Calculated properties

crystal, space group, system, functional, remark, result
monoclinic ZrO₂, -, "vacancy–Mg complex (Vac_{O}–Mg_{Zr}), ground-state structure at each charge state q", HSE06, the supercell may bias an open shell's anisotropy; a doubtful electronic state; not checked against measurements, transition level above the valence band top at a hydrostatic volume change of -1.5% (0/-1) 4.372 eV; transition level above the valence band top at a hydrostatic volume change of +1.5% (0/-1) 4.358 eV; transition level above the valence band top at -2% biaxial strain in the (001) plane (0/-1) 4.529 eV; transition level above the valence band top at +2% biaxial strain in the (001) plane (0/-1) 4.269 eV; transition level above the valence band top at -1% strain under uniaxial stress along [100] (0/-1) 4.386 eV; transition level above the valence band top at +1% strain under uniaxial stress along [100] (0/-1) 4.331 eV
an extra Ir atom in hydrogenated amorphous silicon nitride (SiN:H) with 20% H, -, "charge +3, Fermi level at mid-gap, mean over cells' lowest sites", DD-PBE0 on r²SCAN geometries, not checked against measurements; the glass is a bond-switching model; the glass settled further in some cells, solution energy (against a free Ir atom) -0.63 eV
amorphous Al₂O₃ with a surface F density of 7.2 nm⁻², -, "reaction F* + MoOCl4 → MoOFCl4* (bound by one of its O in the place of that F), A = 1.11 nm² per cell", ωB97M-V//r²SCAN+rVV10, r2SCAN+rVV10 missed its lab check on barriers; includes a rearrangement of the surface; one patch of a glass that a learned potential made; the slab has a lower form, activation barrier (from the adsorbed state) 1.38 eV
amorphous InGaZnO_x (In/Ga/Zn molar ratio 10/1/1), -, "O atom (bonded to 3 In and 1 Zn; 3.32 Å from the defect) at an O vacancy (charge 0; the missing O was bonded to 2 In and 1 Ga; nearest metals Ga at 1.8 Å, In at 2.1 Å, In at 2.6 Å, In at 3.1 Å and In at 3.2 Å)", r2SCAN, not checked against measurements; a learned potential made the glass; it may ionize in a larger cell; with the core hole its sign may differ, initial-state O 1s binding-energy shift (relative to its element's mean in the defect-free film) 0.37 eV; initial-state O 1s binding-energy shift (relative to the same atom without the defect) 0.01 eV
diamond (C), -, "substitutional S (S_{C}), charge state 0, 1×10²⁰ defects per cm³", r²SCAN + T-matrix and Boltzmann transport, this method missed its lab check, lattice thermal conductivity at 200 K 829 W/(m K); lattice thermal conductivity at 400 K 397 W/(m K); lattice thermal conductivity at 600 K 351 W/(m K)
amorphous InGaZnO_x (In/Ga/Zn molar ratio 1/1/2), -, "Zn atom (neighbours O at 2.00, 2.06, 2.06, 2.12, 2.17 and 2.32 Å; nearest metal Zn at 2.95 Å; 3.95 Å from the defect) at interstitial H (charge 0; as H on metal; nearest metals Zn at 1.7 Å, In at 2.2 Å, Zn at 2.4 Å, Zn at 2.6 Å and Zn at 3.2 Å)", HSE06 on r²SCAN geometries, a learned potential made the glass; the structure isn't a minimum in HSE06; the isotropic part lacks core polarization; this form is never the stable one in HSE06, isotropic ⁶⁷Zn hyperfine coupling -0.9 MHz; principal ⁶⁷Zn hyperfine value (smallest in size) 0.7 MHz; principal ⁶⁷Zn hyperfine value (middle in size) -1.5 MHz; principal ⁶⁷Zn hyperfine value (largest in size) -1.8 MHz
monoclinic ZnGaInO₄, P2/m, "O–O complex (Oᵢ–Oᵢ), cation-ordered cell, minimum-energy defect configuration for every charge state", HSE06, the pair may not be bound; not checked against measurements, "lowest principal value of the elastic dipole (positive if it expands the crystal) (charge +2, Fermi level at the valence band top) 19.5 eV; middle principal value of the elastic dipole (positive if it expands the crystal) (charge +2, Fermi level at the valence band top) 27.6 eV; highest principal value of the elastic dipole (positive if it expands the crystal) (charge +2, Fermi level at the valence band top) 34.5 eV"
"H/Ge(100)-(2×1) (1 ML, one H per dimer atom)", -, "C atom (in C9H24HfN3; bonded to 2 H, N and C; one of 3 alike) of the adsorbed product of the step Ge-H* + Hf(NEtMe)4 → Ge-Hf(NEtMe)3* + HNEtMe, surface coverage 0.78 nm⁻²", HSE06 ΔSCF on r²SCAN+rVV10 geometries, not checked against measurements; the product may have lower forms, "core-level C 1s binding-energy shift (relative to C bonded to 2 H, N and C in gaseous Hf(NEtMe)4) -0.23 eV"
the aqueous cleavage of the Ga-P bond of Ga(OH)2(H2O)-PH2 (a cluster model of GaP) by HF, -, "2 further explicit waters, etchant at 1 mol/L, a path on which the metal first binds the new group", ωB97M-V/SMD//B3LYP-D4, this method missed its lab check; includes the metal's uptake of water; the metal may hold too few waters, "Gibbs energy of the reactant complex relative to the separated reactants (25 °C) -7.1 kJ/mol; Gibbs energy of the first transition state relative to the separated reactants (Ga-F forms, Ga-O breaks and 2 H transfers, 25 °C) 27.0 kJ/mol; Gibbs energy of the first intermediate relative to the separated reactants (with the bond whole and a new group other than water on the metal, 25 °C) -24.9 kJ/mol; Gibbs energy of the second transition state relative to the separated reactants (H transfer, 25 °C) 45.5 kJ/mol; Gibbs energy of the second intermediate relative to the separated reactants (with the bond whole and a new group other than water on the metal, 25 °C) -10.5 kJ/mol; Gibbs energy of the product complex relative to the separated reactants (25 °C) -27.7 kJ/mol"
"Si(100)-(2×1), with one H on each dimer atom", -, "etch step (*O)2(*SiH)SiH + H2O2(g) → (*O)2SiH(OH) + *SiH(OH) (H2O2 breaking the Si-Si dimer bond; O inserted in two of its back bonds), 1.18 nm² cell", HSE06-D3(BJ)//r²SCAN+rVV10 with a ωB97M-V cluster correction, not checked against measurements, adsorption energy before reaction (negative if bound) -0.32 eV; reaction energy (from the separated reactants to the product) -6.12 eV
hexagonal MoC, P6̄m2, "Co-for-Mo substitution (Co_{Mo}), element-rich limits at μi = μi(pure element) or where a vacancy formation energy reaches zero, other compounds neglected", optB86b-vdW on r²SCAN geometries, not checked against measurements, "solution energy (Mo-rich, Co from bulk Co) 2.37 eV; solution energy (C-rich, Co from bulk Co) 1.92 eV"
reaction Rh(C2H4)2Cp(g) + 49/2 O3(g) → Rh(s) + 9 CO2(g) + 49/2 O2(g) + 13/2 H2O(g), -, -, RPBE//rev-vdW-DF2, "this method missed its lab check, putting depositions too far uphill", electronic reaction energy -87.29 eV; reaction free energy with each gas at 1 bar (200 °C) -96.75 eV; reaction free energy with each gas at 1 bar (300 °C) -98.82 eV; reaction free energy with each gas at 1 bar (400 °C) -100.84 eV
interstitial fluorine in amorphous indium gallium zinc oxide (In:Ga:Zn = 3:2:1), -, "charge state -1, fluoride ion, bond lengths F–In 2.05 Å and F–Zn 2.12 Å", r2SCAN, a learned potential made the glass, "highest harmonic wavenumber of the defect's atoms, with the host held 430 cm-1; Bader charge of that F -0.76 e"
amorphous In-Zn oxide (In:Zn = 1:1), -, "O atom (bonded to 3 In and 1 Zn at 1.94 to 2.21 Å), defect-free, quenched sample 1", r2SCAN, such values missed their lab check; a learned potential made the glass, quadrupole coupling C_Q of ¹⁷O 1.48 MHz; field-gradient asymmetry η 0.83
"Pt_6/W₂N(001), tetragonal β-Mo₂N prototype, unterminated", -, -, PBEsol, "the surface is metastable, as it has a lower form; the same calculation in r2SCAN+rVV10 missed its lab check; reactions weren't searched for, so a lower one may exist", "energy of a form that breaks surface bonds, relative to the lowest intact form -0.07 eV"
CsCl-type GaRu, -, -, r²SCAN + SOC, not checked against measurements, ballistic conductance per area (across the (001) plane) 1.22 ×10¹⁵ S/m²; ballistic conductance per area (across the (110) plane) 1.27 ×10¹⁵ S/m²; ballistic conductance per area (across the (111) plane) 1.28 ×10¹⁵ S/m²; ballistic conductance per area (mean over all planes) 1.26 ×10¹⁵ S/m²